DFT results

## monoclinic dilithium hexafluorozirconate (#14)
r2SCAN results
mean electron mass: 12.00 electron masses

## C$_{10}$H$_{8}$N$_{2}$S$_{2}$ (#14)
r2SCAN+rVV10 results
mean Bader basin volume (C): 9.6 Å³
mean Bader basin volume (H): 6.4 Å³
mean Bader basin volume (N): 15.8 Å³
mean Bader basin volume (S): 25.7 Å³

## C$_{8}$H$_{14}$O$_{12}$Sr$_{2}$ (#14)
HSE06 results
theoretical band gap: 6.6 eV

## Sn$_{2}$ClF$_{3}$ (#198)
r2SCAN + spin-orbit coupling results
r2SCAN gap with the coupling: 3.94 eV

## Mg2Cu6Al5 (Pm-3)
r2SCAN results
nearest neighbours (Cu–Al): 2.44 Å
nearest neighbours (Mg–Cu): 2.81 Å

## AuSnP2 (C2/m)
r2SCAN results
plasma frequency: 5.97 eV
rms Fermi velocity: 11.0 ×10⁵ m/s
resistivity times mean free path: 15.7 ×10⁻¹⁶ Ω m²
lowest plasma frequency: 4.46 eV
highest plasma frequency: 7.18 eV
resistivity times mean free path along best axis: 11.0 ×10⁻¹⁶ Ω m²

## SrPt$_{5}$As$_{2}$ (strontium platinum arsenide) (#71)
r2SCAN results
states at the Fermi level: 0.67 per eV per atom

## Y-Mg-Ag compound YMg$_{3}$Ag$_{2}$ (#12)
r2SCAN results
nearest neighbours (Mg–Ag): 2.73 Å
nearest neighbours (Y–Ag): 3.01 Å

## RbScBr$_{3}$ (rubidium scandium bromide) (#194)
r2SCAN+rVV10 results
nearest neighbours (Sc–Br): 2.73 Å
nearest neighbours (Rb–Br): 3.74 Å

## adamite (Zn$_{2}$(AsO$_{4}$)(OH))
r2SCAN results
mean electron mass: 0.37 electron masses

## Rb$_{6}$CdF$_{8}$ (rubidium cadmium fluoride) (#225)
r2SCAN results
theoretical band gap: 5.3 eV

## TlUO$_{3}$F (#11)
r2SCAN results
electron density of states mass: 28 m_e
effective density of conduction states at 300 K: 3.8e+21 per cm³
distance to the next conduction band: 0.00 eV
hole mass: 6.3 m_e
hole density of states mass: 6.6 m_e
effective density of valence states at 300 K: 4.3e+20 per cm³

## Np$_{2}$H$_{2}$SeS (#164)
r2SCAN results
hole mass (in the ab plane): 5.7 m_e

## K4Na2BiP (P-6m2)
r2SCAN+rVV10 results
volume: 34 Å³ per atom

## tetragonal UEu2F8 (#139)
r2SCAN+U results
plasma frequency: 0.23 eV
rms Fermi velocity: 0.13 ×10⁵ m/s
resistivity times mean free path: 133 ×10⁻¹⁶ Ω m²
lowest plasma frequency: 0.13 eV
highest plasma frequency: 0.27 eV
resistivity times mean free path along best axis: 103 ×10⁻¹⁶ Ω m²

## MgNb$_{4}$O$_{10}$ (magnesium niobium oxide) (#1)
HSE06 results
theoretical band gap: 1.3 eV

## Mg3(PO4)2·22H2O (P-1)
HSE06 results
theoretical band gap: 6.8 eV

## Pd$_{3}$V$_{4}$Te$_{16}$ (palladium vanadium telluride) (#12)
r2SCAN+rVV10 results
mean Bader basin volume (Pd): 17.8 Å³
mean Bader basin volume (V): 11.2 Å³
mean Bader basin volume (Te): 31.4 Å³

## ZrTi2Sb3 (Pmc21)
r2SCAN results
electrons per atom (filled shells, Sb 5p): 3.7
band centre from the Fermi level (filled shells, Sb 5p): -2.96 eV

## Na$_{3}$Ba$_{2}$B$_{6}$O$_{12}$F (#176)
r2SCAN results
hole mass (in the ab plane): 1.9 m_e
hole mass (along c): 30 m_e

## BaNiReO$_{6}$ (barium nickel rhenium oxide) (#5)
r2SCAN+U results
magnetisation: 0.090 T

## Ru$_{2}$Zn$_{2}$Ge (ruthenium zinc germanide) (#127)
r2SCAN results
quadrupole coupling size (Zn): 18.3 MHz
highest NQR line (Zn): 4.98 MHz
field gradient Vzz (Ge): 26.7 ×10²¹ V/m²
field gradient's asymmetry (Ge): 0.00
quadrupole coupling size (Ge): 127 MHz
highest NQR line (Ge): 21.1 MHz

## Y$_{6}$IrSe$_{3}$S$_{2}$ (#12)
r2SCAN results
interband ε2 (0.5 eV): 59
interband ε2 (0.75 eV): 33
interband ε2 (1 eV): 23
interband ε2 (1.25 eV): 13
interband ε2 (1.5 eV): 6.9
interband ε2 (2 eV): 5.0

## Cr-Rh-Pd compound CrRh$_{2}$Pd (#123)
r2SCAN results
wavelength (dip in reflectance): 480 nm
reflectance (dip in reflectance): 66 %

## lithium tetrafluoroantimonate(III) (LiSbF$_{4}$) (#198)
r2SCAN shifted to the HSE06 gap results
refractive index at long wavelengths: 1.62
electronic permittivity: 2.61
refractive index at 589 nm: 1.64
Abbe number: 42
onset of direct absorption at 1 per μm: 6.78 eV
theoretical onset above band gap: 0.10 eV

## LiAgTcCl$_{6}$ (lithium silver technetium chloride) (#163)
r2SCAN results
electron density of states mass: 7.5 m_e
effective density of conduction states at 300 K: 5.2e+20 per cm³
distance to the next conduction band of its spin: 0.00 eV
hole mass: 2.6 m_e
hole density of states mass: 2.4 m_e
effective density of valence states at 300 K: 9.3e+19 per cm³

## SbN$_{2}$Te$_{2}$ (#12)
r2SCAN+rVV10 results
elastic constant (C44): 4.0 GPa
elastic constant (C55): 1.9 GPa
elastic constant (C66): 11.6 GPa
elastic constant (C15): 1.1 GPa
elastic constant (C25): -1.2 GPa
elastic constant (C35): 0.2 GPa

## Ti-Ta-Fe-Al compound TiTa$_{2}$Fe$_{8}$Al (#156)
r2SCAN results
resistivity times mean free path along worst axis: 18.6 ×10⁻¹⁶ Ω m²
spin polarisation of current: 9 %

## C13H13OP (Pc)
r2SCAN+rVV10 results
mean Bader basin volume (C): 11.5 Å³
mean Bader basin volume (H): 6.6 Å³
mean Bader basin volume (P): 5.5 Å³
mean Bader basin volume (O): 19.0 Å³

## Ba$_{3}$Ag$_{4}$Ge$_{2}$ (barium silver germanide) (#12)
r2SCAN results
shear modulus: 15.9 GPa
Young's modulus: 42.3 GPa
Poisson ratio: 0.33
density: 6.21 g/cm³
hydrostatic bulk modulus: 40.8 GPa
universal anisotropy index: 0.66

## Sc$_{3}$RuGa$_{3}$Ge$_{2}$ (scandium ruthenium gallium germanide) (#189)
r2SCAN results
shear modulus: 68.3 GPa
Young's modulus: 169 GPa
Poisson ratio: 0.24
density: 6.28 g/cm³
hydrostatic bulk modulus: 108 GPa
universal anisotropy index: 0.20

## LaBiO$_{3}$ (lanthanum bismuth oxide) (#62)
r2SCAN results
electrons per atom (filled shells, La 5d): 1.1
band centre from the valence band top (filled shells, La 5d): -3.04 eV
electrons per atom (filled shells, La 4f): 0.2
band centre from the valence band top (filled shells, La 4f): -1.98 eV
electrons per atom (filled shells, Bi 6s): 1.7
band centre from the valence band top (filled shells, Bi 6s): -8.38 eV